Computed values

Rh$_5$GaP (P4/mmm)
functional: hybrid DFT (HSE06)
electronic DOS in a window of about ±0.2 eV centered on the Fermi energy: 0.406 states/eV per atom
isotropic shear modulus μ (Hill approximation): 97.24 GPa
VRH-averaged elastic modulus E: 257.9 GPa
elastic stiffness coefficient c$_{11}$: 348.2 GPa
elastic stiffness coefficient c$_{12}$: 185.7 GPa
elastic stiffness coefficient c$_{13}$: 202.1 GPa

rutile VO$_2$ (P4$_2$/mnm), uniaxial strain ∥ [110]: -2.25%, transverse dimensions constant
functional: revTPSS
electronic DOS in a window of about ±0.2 eV centered on the Fermi energy: 0.460 states/eV per atom
degree of spin polarisation around E$_F$: 99.68 %
maximum local spin moment: 1.058 μ_B

Hf$_2$MoAs$_6$ (C222)
functional: r2SCAN+rVV10
remark: doubtful
electronic DOS in a window of about ±0.2 eV centered on the Fermi energy: 0.508 states/eV per atom

MoSnS$_2$Se$_2$ (R3m), pressure: 3 GPa
functional: MS-B86bl
electronic DOS in a window of about ±0.2 eV centered on the Fermi energy: 0.146 states/eV per atom

Ti$_4$CrMoPt$_2$ (P4/mmm), fixed Ti$_4$CrMoCo$_2$ cell
functional: AM05
electronic DOS in a window of about ±0.2 eV centered on the Fermi energy: 0.666 states/eV per atom

Hg$_4$AgAl$_3$ (P4/mmm)
functional: DFT (r2SCAN)
electronic DOS in a window of about ±0.2 eV centered on the Fermi energy: 0.361 states/eV per atom

Ni$_2$GeSi (P4/nmm), biaxially strained by -3% in the (001) plane
functional: DFT (r2SCAN)
remark: doubtful
electronic DOS in a window of about ±0.2 eV centered on the Fermi energy: 0.279 states/eV per atom
ΔE vs. the undeformed cell: 20.14 meV per atom

MAX-phase Ti$_2$GaC
functional: vdW-DF3-opt2
electronic DOS in a window of about ±0.2 eV centered on the Fermi energy: 0.352 states/eV per atom

SrLaSn$_4$ (P2/m)
functional: hybrid DFT (HSE06)
remark: doubtful
electronic DOS in a window of about ±0.2 eV centered on the Fermi energy: 0.383 states/eV per atom

Ca$_2$HfNb$_3$Ir$_4$ (C222)
functional: LAK
electronic DOS in a window of about ±0.2 eV centered on the Fermi energy: 0.350 states/eV per atom

SnGe$_5$Pb$_2$ (Pmm2)
functional: DFT (LDA)
electronic DOS in a window of about ±0.2 eV centered on the Fermi energy: 0.145 states/eV per atom

Fe2Sb3 (R-3c), +1.5% biaxial strain in the (0001) plane, other dimensions held
functional: rVV10
electronic DOS in a window of about ±0.2 eV centered on the Fermi energy: 0.911 states/eV per atom
degree of spin polarisation around E$_F$: -17.26 %
maximum local spin moment: 0.890 μ_B